formula, symmetry, case, method, remark, result
Y2Rh6BC, Fm-3m, -, MACE-MPA-0 (machine-learned potential), -, min. optical phonon freq. at Γ (imag. as negative) 93.66 cm⁻¹
CsRbPdH4, Pmmm, -, r2SCAN, -, min. optical phonon freq. at Γ (imag. as negative) 47.34 cm⁻¹
HfNbZnC, P-3m1, -, HSE06, -, min. optical phonon freq. at Γ (imag. as negative) 53.18 cm⁻¹
Lu2BiSbO6, R3, (0001) in-plane biaxial strain of -1%, r2SCAN, -, min. optical phonon freq. at Γ (imag. as negative) 51.93 cm⁻¹; mean high-frequency relative permittivity 4.150; long-wavelength refractive index n∞ averaged over polarisation directions 2.037; linear birefringence (e-ray index minus o-ray index) -0.046
VRh2Pt, P4/mmm, -, PET-OMAD-S (machine-learned potential), -, min. optical phonon freq. at Γ (imag. as negative) 121.1 cm⁻¹
AgCuSi, P-6m2, -, HSE06, -, min. optical phonon freq. at Γ (imag. as negative) 61.25 cm⁻¹
TaVGe, I4/mmm, -, MACE-MPA-0 (machine-learned potential), -, min. optical phonon freq. at Γ (imag. as negative) 82.47 cm⁻¹
Hf6NiPt, Pm-3, -, HSE06, -, min. optical phonon freq. at Γ (imag. as negative) 67.34 cm⁻¹
SiTiN2O, I4mm, -, SevenNet-0 (machine-learned potential), -, min. optical phonon freq. at Γ (imag. as negative) 217.1 cm⁻¹
Ca2Ir2GaSi, P4mm, -, PBEsol, -, min. optical phonon freq. at Γ (imag. as negative) 126.4 cm⁻¹; phonon contribution to the basal-plane electrical resistivity at 300 K 30.38 micro-ohm cm; phonon resistivity ρph parallel to c at T = 300 K 33.65 micro-ohm cm; λep 0.250; mean free path of electrons at 300 K 7.048 nm
Mg2YN, R-3m, -, r2SCAN, -, min. optical phonon freq. at Γ (imag. as negative) 41.94 cm⁻¹
ordered Cd0.5Zn0.5SnSb2, I-4, under 4.5 GPa, r2SCAN, -, min. optical phonon freq. at Γ (imag. as negative) 28.95 cm⁻¹
CsCl-type cobalt monosilicide, Pm-3m, "uniaxial strain ∥ [001]: +1%, transverse dimensions constant", HSE06, -, min. optical phonon freq. at Γ (imag. as negative) 268.3 cm⁻¹
Cu2InAlSe4, I-4, -0.75% biaxial strain in the (001) plane, PBEsol, -, min. optical phonon freq. at Γ (imag. as negative) 57.79 cm⁻¹
TiMnRhSn, F-43m, -, HISS, -, min. optical phonon freq. at Γ (imag. as negative) 221.4 cm⁻¹
PdTeSe, P21/c, uniaxial strain ε = +1.6% along [010], rVV10, -, min. optical phonon freq. at Γ (imag. as negative) 52.01 cm⁻¹
K2ZrTeO6, Fm-3m, -, PBEsol, -, min. optical phonon freq. at Γ (imag. as negative) 133.9 cm⁻¹; mean high-frequency relative permittivity 4.309; long-wavelength refractive index n∞ averaged over polarisation directions 2.076; linear birefringence (e-ray index minus o-ray index) 0.000
W5AlN6, P3m1, -, PBEsol, -, min. optical phonon freq. at Γ (imag. as negative) 38.14 cm⁻¹
IrSb, P63/mmc, uniaxial strain ε = +1.2% along [1-100], MACE-MPA-0 (machine-learned potential), -, min. optical phonon freq. at Γ (imag. as negative) 75.61 cm⁻¹
Ba2LaTaO6, R-3, (10-10) in-plane biaxial strain of +1.2%, PBEsol, -, min. optical phonon freq. at Γ (imag. as negative) 65.98 cm⁻¹
BaO3, Aea2, -, r2SCAN, -, min. optical phonon freq. at Γ (imag. as negative) 43.64 cm⁻¹; mean high-frequency relative permittivity 2.981; long-wavelength refractive index n∞ averaged over polarisation directions 1.726
Ta2O5, Cmmm, +3.6% shear strain between [100] and [010], r2SCAN, -, min. optical phonon freq. at Γ (imag. as negative) -29.99 cm⁻¹
Ga3PAsSb, Cm, using the In3PAsSb cell parameters, PBEsol, -, min. optical phonon freq. at Γ (imag. as negative) 50.22 cm⁻¹
Al2RuPd, Fm-3m, -, PET-OMAD-S (machine-learned potential), -, min. optical phonon freq. at Γ (imag. as negative) 190.9 cm⁻¹
CdHfSb, P4/nmm, using the ZnHfSb cell parameters, r2SCAN, -, min. optical phonon freq. at Γ (imag. as negative) 78.30 cm⁻¹
Ta2TiWSi4, Pmm2, -, PET-OMAD-S (machine-learned potential), -, min. optical phonon freq. at Γ (imag. as negative) 83.52 cm⁻¹
MnSnF6, R-3, -, r2SCAN, not the ground state, min. optical phonon freq. at Γ (imag. as negative) 102.6 cm⁻¹
Sn3Si4C3, R3m, (0001) in-plane biaxial strain of +1%, PET-OMat-S (machine-learned potential), -, min. optical phonon freq. at Γ (imag. as negative) 58.15 cm⁻¹
RbLiSnCl6, P312, -, PET-OMat-S+D3(BJ) (machine-learned potential), -, min. optical phonon freq. at Γ (imag. as negative) 47.79 cm⁻¹
RuPtNiSi3, R3m, -, PET-OMat-S (machine-learned potential), -, min. optical phonon freq. at Γ (imag. as negative) 71.23 cm⁻¹
NbPtCu4, F-43m, -, PBEsol, -, min. optical phonon freq. at Γ (imag. as negative) 100.8 cm⁻¹
AlB2-type yttrium disilicide, -, -, PBEsol, -, min. optical phonon freq. at Γ (imag. as negative) 139.3 cm⁻¹